{"formula": "TaPdGe₂", "sg": "P4/nmm", "case": "at the lattice parameters of TaCuGe₂", "xc": "DFT (r2SCAN)", "phonon-limited basal-plane resistivity at 300 K [micro-ohm cm]": 39.39, "ρ_ph(300 K) along c [micro-ohm cm]": 99.76, "dimensionless electron–phonon coupling λ_el-ph": 0.572, "300 K electron mean free path [nm]": 5.646}
{"formula": "Sc₂Zr₂Cu", "sg": "I4/mmm", "xc": "DFT (r2SCAN)", "remark": "doubtful", "phonon-limited basal-plane resistivity at 300 K [micro-ohm cm]": 100.5, "ρ_ph(300 K) along c [micro-ohm cm]": 182.0, "dimensionless electron–phonon coupling λ_el-ph": 1.631, "300 K electron mean free path [nm]": 1.361}
{"formula": "Pt₄GaGe", "sg": "P4/mmm", "xc": "DFT (r2SCAN)", "phonon-limited basal-plane resistivity at 300 K [micro-ohm cm]": 3.496, "ρ_ph(300 K) along c [micro-ohm cm]": 3.501, "dimensionless electron–phonon coupling λ_el-ph": 0.107, "300 K electron mean free path [nm]": 53.66}
{"formula": "MoWO₄", "sg": "P4̄2₁m", "xc": "DFT (r2SCAN)", "remark": "doubtful", "phonon-limited basal-plane resistivity at 300 K [micro-ohm cm]": 65.53, "ρ_ph(300 K) along c [micro-ohm cm]": 171.5, "dimensionless electron–phonon coupling λ_el-ph": 0.295, "300 K electron mean free path [nm]": 5.626}